Simulation summary

Calculations on N on O's site next to Y on Al's site in α-Al2O3 (R-3c) (charge 0, spin 1/2, about C1 symmetry, nucleus: O with 4 Al at 1.86 to 1.97 Å, 2.62 Å from the atom with the most spin) with PBEsol on HSE06 geometries yield an isotropic ¹⁷O hyperfine coupling a of -7.21 MHz, an axial ¹⁷O hyperfine coupling b (A∥ = a + 2b) of -7.93 MHz, a quadrupole coupling eQVzz/h of ¹⁷O of 1.99 MHz and a net spin on the atom (in its Voronoi cell) of 0.047 electrons.
Calculations on W on Ga's site in beta-Ga2O3 (C2/m) (charge 0, spin 3/2, on the Ga site with 6 O at a mean 2.00 Å, about Cs symmetry, nucleus: O with 2 Ga at 1.82 Å and 1 W at 2.07 Å, 2.07 Å from the atom with the most spin) with r2SCAN on HSE06 geometries (remark: in a test radical the isotropic part was over 25% off the all-electron value) yield an isotropic ¹⁷O hyperfine coupling a of -4.19 MHz and an axial ¹⁷O hyperfine coupling b (A∥ = a + 2b) of -1.73 MHz.
With HSE06, we obtain for the complex formed by a Li-for-Mg substitution and a Mg monovacancy in periclase (MgO) (charge 0, spin 1/2, about C2v symmetry, nucleus: O with 1 O at 1.33 Å, 1 Li at 2.07 Å and 2 Mg at 2.32 Å, with the most spin, mean of 2 alike) an isotropic ¹⁷O hyperfine coupling a of -46.2 MHz, an axial ¹⁷O hyperfine coupling b (A∥ = a + 2b) of -83.4 MHz, a net spin on the atom (in its Voronoi cell) of 0.471 electrons, a net s spin on the atom (in its PAW sphere) of 0.009 electrons and a net p spin on the atom (in its PAW sphere) of 0.389 electrons.
Calculations on the complex formed by an In-for-Hf substitution and a Nb-for-Hf substitution in monoclinic HfO2 (P21/c, #14) (charge +1, spin 1/2, about C1 symmetry, nucleus: O with 3 Hf at 2.04 to 2.19 Å, 2.71 Å from the atom with the most spin) with PBEsol on HSE06 geometries yield an isotropic ¹⁷O hyperfine coupling a of -6.50 MHz, an axial ¹⁷O hyperfine coupling b (A∥ = a + 2b) of -13.2 MHz and a net spin on the atom (in its Voronoi cell) of 0.084 electrons.
With PBEsol on HSE06 geometries, we obtain for Ga on Zn's site next to N on O's site in wurtzite ZnO (P63mc) (charge +1, spin 1/2, about Cs symmetry, nucleus: O with 4 Zn at 1.94 to 2.03 Å, 3.16 Å from the atom with the most spin) an isotropic ¹⁷O hyperfine coupling a of -4.81 MHz, an axial ¹⁷O hyperfine coupling b (A∥ = a + 2b) of -9.59 MHz, a quadrupole coupling eQVzz/h of ¹⁷O of -0.84 MHz and a net spin on the atom (in its Voronoi cell) of 0.058 electrons.
Calculations on an Os-for-Si substitution in quartz (SiO2) (P3221, #154) (charge +2, spin 1, about C2 symmetry, nucleus: O with 1 Si at 1.72 Å and 1 Os at 1.77 Å, 1.77 Å from the atom with the most spin, mean of 2 alike) with HSE06 (remark: the ground state is unsure) yield an isotropic ¹⁷O hyperfine coupling a of -10.1 MHz, an axial ¹⁷O hyperfine coupling b (A∥ = a + 2b) of 8.97 MHz, a quadrupole coupling eQVzz/h of ¹⁷O of -5.93 MHz, a field-gradient asymmetry η of 0.27, a net spin on the atom (in its Voronoi cell) of 0.181 electrons and a net s spin on the atom (in its PAW sphere) of 0.003 electrons.
With DD-PBE0 on HSE06 geometries, we obtain for the complex formed by a F-for-O substitution and a N-for-O substitution in rutile SnO2 (P42/mnm, #136) (charge +1, spin 1/2, about C2v symmetry, nucleus: O with 3 Sn at 2.05 to 2.07 Å, 3.43 Å from the atom with the most spin, mean of 2 alike) an isotropic ¹⁷O hyperfine coupling a of 0.13 MHz, an axial ¹⁷O hyperfine coupling b (A∥ = a + 2b) of -0.80 MHz, a quadrupole coupling eQVzz/h of ¹⁷O of 6.48 MHz and a net spin on the atom (in its Voronoi cell) of 0.003 electrons.
With PBEsol on HSE06 geometries, we obtain for a Ge-for-La substitution in hexagonal La2O3 (P-3m1, #164) (charge 0, spin 1/2, about C3v symmetry, nucleus: O with 1 Ge at 1.93 Å and 3 La at 2.51 to 2.56 Å, 1.93 Å from the atom with the most spin, mean of 3 alike) (remark: this charge is never the stable one) an isotropic ¹⁷O hyperfine coupling a of -89.6 MHz, an axial ¹⁷O hyperfine coupling b (A∥ = a + 2b) of -18.3 MHz, a quadrupole coupling eQVzz/h of ¹⁷O of -4.47 MHz and a net spin on the atom (in its Voronoi cell) of 0.136 electrons.